Computed values

At the r²SCAN+rVV10 level, a surface O atom (bonded to H and Zn, and to In of the adsorbate; donating an H bond to O; level with the adsorbate-free surface's top heavy atom) beside the adsorbed product of the step O-H* + InMe3 → O-InMe2* + CH4 on hydroxylated hexagonal (wurtzite) ZnO(10-10) with terminal OH at 3.0, bridging OH at 3.0 and H2O at 3.0 per nm² (coverage 0.75 per nm²) (remark: the product may have lower forms) shows an oxygen–hydrogen bond length of 0.98 angstrom, an oxygen–zinc bond length of 1.94 angstrom, an O–In bond length to the adsorbate of 2.14 angstrom and a d(H···O) of the donated H-bond of 1.81 angstrom.
According to binary-encounter-Bethe (BEB) theory on G0W0 levels//ωB97X-D3(BJ), gaseous Ir(C5Me5)(CO) (name: carbonyl(pentamethylcyclopentadienyl)iridium) (remark: not checked against measurements; a ground state's spin is unsure) has a maximum total electron-impact ionization cross section of 37.6 Å² and an electron energy at which the ionization cross section peaks of 72 eV.
According to LC-ωPBE-D3(BJ)/SMD//B3LYP-D4, the aqueous cleavage of the Si-O bond of SiF-O at a corner of the prism Si6O9, on the edge between its two triangles, whose other corners bear H (a cluster model of SiO2) by HF (3 further explicit waters, etchant at 1 mol/L, associative path) (remark: this method missed its lab check) has a fourth transition-state free energy with respect to infinitely separated reactants (silicon–oxygen bond cleavage, 25 °C) of 46.9 kJ mol⁻¹ and a free energy of the product complex with respect to the isolated reactants at 25 °C of 29.9 kJ mol⁻¹.
At the r²SCAN ΔSCF on r²SCAN+rVV10 geometries level, an N atom (in Cl3H5HfN3Ti; bonded to 2 H and Hf; donating an H bond to N) of the adsorbed product of the step Hf-N-H* + TiCl4 → Hf-N-TiCl3* + HCl (earlier: HfCl4 binds at N-H and loses Cl as HCl, then NH3 replaces the grafted group's Cl with NH2, releasing HCl (three times)) on β-Si3N4(0001) surface with 6.0 NH2 and 6.0 NH groups per nm² (coverage 0.67 per nm²) (remark: not checked against measurements; the product may have lower forms) shows an E_B(N 1s) − E_B(N 1s of N bonded to 3 H in gas-phase NH3) of -4.50 eV, an initial-state N 1s chemical shift referenced to N bonded to 3 H atoms in the free NH3 molecule of -1.64 eV and a screening term in ΔE_B(N 1s) relative to N bound to 3 H in NH3(g) of -2.86 eV.
According to harmonic transition-state theory on r²SCAN+rVV10//rev-vdW-DF2, the reaction SiH2I2* → SiHI2* + H* on Si-terminated C54-TiSi2(111) precovered with 3.9 (Cp) per nm² (1.82 nm² cell) (remark: the same calculation in rev-vdW-DF2 missed its lab check on clean surfaces' barriers; an adsorbed state may be short-lived; it may split as it lands; the layer has a lower arrangement that the search missed; the layer rearranges into a higher form than its reference, and a lower one may exist; only an estimate, as no saddle converged) has a log10 of the forward rate coefficient in s⁻¹ at 200 °C of 0.3, a log10 of the forward rate coefficient in s⁻¹ at 300 °C of 2.4 and a log10 of the forward rate coefficient in s⁻¹ at 400 °C of 3.8.
According to DFT (PBEsol), the band of the C-H stretch of CH3 bonded to C (the lower in wavenumber of 2 such; one mode per cell) at the reacting site after the step AlMe2(OiPr) → AlMe(OiPr)* + Me* on bare Ru(0001) (1.0 nm² cell) (remark: the product may have lower forms) has a mean internuclear distance r of the bonds taking part in the stretch of 1.117 angstrom.
At the r2SCAN meta-GGA level, a Ga atom (neighbours O at 1.89, 1.95, 2.01 and 2.14 Å; H at 1.58 Å; nearest metal Ga at 2.81 Å; 1.58 Å from the defect) at an O vacancy with one H 3.6 Å away (charge -1; as H on metal; the missing O was bonded to 1 Ga and 3 Zn; the metals nearest to the vacant site are Zn at 1.2 Å, Ga at 1.6 Å, Zn at 2.4 Å, Ga at 3.0 Å and Ga at 3.5 Å) in amorphous In-Ga-Zn-O (In:Ga:Zn = 1:3:2) (remark: such values missed their lab check; a learned potential made the glass; metals trap two of the electrons, and in HSE06 such forms are almost never as stable as charge +1) shows a ⁷¹Ga NMR quadrupolar coupling parameter C_Q of -18.8 MHz and a quadrupolar asymmetry of 0.38.
At the r²SCAN + Kubo-Greenwood on PBEsol geometries level, Cl randomly substituted for Cu in copper (Cu) [Fm-3m, #225] (12.0 per 100 lattice sites, atoms at rest, averaged over directions) (remark: the lattice partly rebuilt itself on relaxing; a cell changed shape, which a film might not allow) shows a ρ_res of 111 micro-ohm cm and a concentration-normalised residual resistivity of the defects of 9.2 μΩ cm per % of sites.
At the r2SCAN meta-GGA level, an aluminum substitutional on zinc adjacent to an aluminum substitutional on zinc in zinc-blende ZnTe (charge 0, Cs symmetry, atom: one of the defect's two Al, with 1 Al and 4 Te as neighbours) shows an Einstein wavenumber ν̃_E in the stiffest direction with the remaining atoms held fixed of 293 cm-1, a single-atom vibrational frequency along the axis of intermediate stiffness with all other atoms frozen of 291 cm-1 and a lowest vibrational wavenumber from the single-atom partial Hessian (all other atoms frozen) of 203 cm-1.
According to r2SCAN meta-GGA, H interface diffusion at the Cu(111) ∥ α-Al2O3(0001) CSL interface (Al-terminated) (matched at 13:4 surface cells, rotated by 13.9°, Al2O3 strained by -4.2% and -4.2%) (remark: this method missed its lab check; an idealized interface; the cell's two interfaces act on each other across the thin layer) has a segregation energy, E_seg, with respect to the most stable bulk site in Cu (negative for attraction) of -0.48 eV.
At the r²SCAN+rVV10 level, a neutral Bi atom on Sb's site in GaSb(110) clean surface (1.58 nm² cell) (remark: this method missed its lab check) shows an E_seg (layer 6 → top layer), negative if favorable of -0.30 eV, an E_seg (layer 6 → layer 2), negative if favorable of -0.03 eV, a segregation energy, 6th atomic layer → 3rd atomic layer (negative = favourable) of -0.03 eV and an energy of the atom in the fourth layer relative to the sixth layer of -0.01 eV.
According to optB86b-vdW on r²SCAN geometries, rhenium diffusing by the vacancy mechanism in niobium trialuminide (NbAl3) [I4/mmm, #139] (starting from Re on Al's site and a vacancy of Al, whose lowest pair has Re moved to Nb's site) (remark: the same calculation in r2SCAN missed its lab check; an upper bound) has an extrinsic diffusion activation energy (fixed vacancy concentration) of 0.69 eV.
At the PBEsol ΔSCF on HSE06 geometries level, a Zr atom (bonded to 6 O at 2.07 to 2.28 Å; 2.2 Å from the defect's centre; 4.0 Å into the orthorhombic Hf0.5Zr0.5O2 from the interface) at an O vacancy (charge +1; spin moment 1 μB; 4.5 Å into the orthorhombic Hf0.5Zr0.5O2 from the interface) in a stack of orthorhombic-phase (100) Hf0.5Zr0.5O2 on top of a-SiO2 (remark: atoms' shifts narrowly missed their lab check; one small model of the interface; the alloy is an ordered stand-in; includes a move of the unpaired electrons, which photoemission may not show) shows a final-state (screening) component of the Zr 3d binding-energy shift with respect to the mean peak position inside the orthorhombic Hf0.5Zr0.5O2 without the defect of -0.55 eV.
According to RPBE, diffusion of Sb through the fcc Ir lattice (remark: the same calculation in r2SCAN missed its lab check) has a Q_d, including any defect formation of 3.51 eV.
According to LAK ΔSCF on r²SCAN geometries, an In atom (with a share of the trapped electrons; neighbours O at 2.07, 2.27, 2.30 and 2.46 Å; nearest metal Zn at 2.55 Å; 1.92 Å from the defect) at an O vacancy holding one H (charge -1; as H on metal; the missing O was bonded to 2 In and 2 Zn; nearest metals Zn at 1.7 Å, In at 1.9 Å, Zn at 2.2 Å, In at 2.4 Å and Zn at 3.3 Å) in amorphous In-Ga-Zn-O (In:Ga:Zn = 3:1:1) (remark: not checked against measurements; a learned potential made the glass; it may ionize in a larger cell; metals trap two of the electrons, and in HSE06 such forms are almost never as stable as charge +1; without the cell's charged background, about 0.2 eV higher per unit of positive charge) has a XPS chemical shift ΔE_b of the In 3d level relative to its mean in the defect-free film of -0.63 eV.
At the HSE06 hybrid DFT level, Mn on Ga's site next to interstitial F in wurtzite GaN [P63mc] (charge +2, spin 1/2, about Cs symmetry, nucleus: Ga with 4 N at 1.90 to 2.03 Å, 3.51 Å from the atom with the most spin) (remark: may be spin-contaminated) shows a C_Q(⁶⁹Ga) of 61.0 MHz, a η_EFG of 0.08, an integrated spin magnetization in the atom's Voronoi volume of 0.000 electrons, an atomic s spin population ρ_s (PAW sphere) of 0.002 electrons, a spin-up minus spin-down p occupation in the atom's PAW sphere of 0.001 electrons and an atomic d spin population ρ_d (PAW sphere) of -0.004 electrons.